DFT results

When a 2D form of Zr2TaTe6 (C2/m, #12) (2 monolayers) is calculated with LDA, the DOS near EF (about ±0.2 eV) is 0.482 states/eV per atom. We ran optB86b-vdW on Pd5Se (C2/m, #12) and found that its DOS near EF (about ±0.2 eV) is 0.773 states/eV per atom. When a (010)-oriented surface of LaPdAuSn2 (P21/m, #11) (6.9 Å thick) is calculated with PBEsol (remark: doubtful), the DOS near EF (about ±0.2 eV) is 0.659 states/eV per atom. We ran HSE06 on a (001)-oriented film of Pt2NiCu3 (around 11 Å in thickness, indices relative to the ordered structure's axes, outermost Cu exchanged for Co) (remark: doubtful) and found that its DOS near EF (about ±0.2 eV) is 0.321 states/eV per atom and its DOS spin polarization near EF is -26.59 %. We ran HSE06 on a (010)-oriented surface of CaPtGa2 (Cmcm, #63) (5.0 Å thick) (remark: doubtful) and found that its DOS near EF (about ±0.2 eV) is 0.641 states/eV per atom. We ran HSE06 on a (100)-oriented surface of BaAu3Ge (I4mm, #107) (11.9 Å thick) and found that its DOS near EF (about ±0.2 eV) is 0.339 states/eV per atom. When a (11-20)-oriented surface of PtAu3 (P-6m2, #187) (5.6 Å thick) is calculated with PBEsol, the DOS near EF (about ±0.2 eV) is 0.482 states/eV per atom. When ScSi (Pnma) is calculated with PBEsol, the DOS near EF (about ±0.2 eV) is 0.502 states/eV per atom. When the (001) surface of NbPt2Pd6 (C2/m) (5.9 Å film) is calculated with SCAN+rVV10, the DOS near EF (about ±0.2 eV) is 0.910 states/eV per atom. When a (010)-oriented surface of VCr (Cmmm, #65) (10.4 Å thick) is calculated with PBEsol, the DOS near EF (about ±0.2 eV) is 0.972 states/eV per atom. When the (010) surface of CaNiAl (Pbcm) (11.2 Å film) is calculated with r2SCAN, the DOS near EF (about ±0.2 eV) is 0.526 states/eV per atom. We ran HSE06 on a (11-20)-oriented film of TiAgIn (~9 Å thick) and found that its DOS near EF (about ±0.2 eV) is 0.674 states/eV per atom. We ran HSE06 on CoPtNi2 (P4mm, #99) and found that its DOS near EF (about ±0.2 eV) is 0.426 states/eV per atom, its DOS spin polarization near EF is -47.51 % and its highest spin moment of any atom is 2.203 μ_B. We ran r2SCAN on a (110)-oriented surface of Au8Ga2Sb (C2/m, #12) (3.7 Å thick) and found that its DOS near EF (about ±0.2 eV) is 0.298 states/eV per atom. We ran PBEsol on Sr2IrZn (R3m, #160) and found that its DOS near EF (about ±0.2 eV) is 0.714 states/eV per atom, its average vF is 3.964 10⁵ m/s, its Hill-averaged shear modulus GH is 10.81 GPa, its VRH Young's modulus is 28.57 GPa, its elastic stiffness c11 is 78.24 GPa and its elastic stiffness c12 is 39.48 GPa. We ran optPBE-vdW on a (001)-oriented surface of Mg6Pd5Sn (Immm, #71) (13.3 Å thick) (remark: doubtful) and found that its DOS near EF (about ±0.2 eV) is 0.355 states/eV per atom. We ran mBEEF on a (10-10)-oriented surface of PtAgBi2 (P-3m1, #164) (7.7 Å thick) and found that its DOS near EF (about ±0.2 eV) is 0.417 states/eV per atom. When a (10-10)-oriented surface of Au2Cu (P-62m, #189) (19.5 Å thick) is calculated with r2SCAN+D3(BJ), the DOS near EF (about ±0.2 eV) is 0.283 states/eV per atom. We ran PBEsol on a (11-20)-oriented surface of Sc2PBi (R-3m, #166) (5.7 Å thick) and found that its DOS near EF (about ±0.2 eV) is 0.858 states/eV per atom. When a (110)-oriented film of Sc2PtSn (around 9 Å in thickness, indices relative to the ordered structure's axes, outermost Sc exchanged for Y) is calculated with r2SCAN, the DOS near EF (about ±0.2 eV) is 0.297 states/eV per atom. We ran HSE06 on a (010)-oriented surface of Sc2ZrCoCu2Al3 (Amm2, #38) (22.6 Å thick) and found that its DOS near EF (about ±0.2 eV) is 0.596 states/eV per atom. When Hf4MoPd (P4/mmm) is calculated with rev-vdW-DF2, the DOS near EF (about ±0.2 eV) is 1.256 states/eV per atom. We ran HISS on a (11-20)-oriented surface of La6RhCo2 (P-31m, #162) (7.0 Å thick) and found that its DOS near EF (about ±0.2 eV) is 0.931 states/eV per atom. When MgTbNi (Cmcm, #63) is calculated with PBEsol+SOC, the DOS near EF (about ±0.2 eV) is 3.086 states/eV per atom, the highest spin moment of any atom is 5.737 μ_B and the largest orbital moment magnitude on any atom is 1.689 μ_B.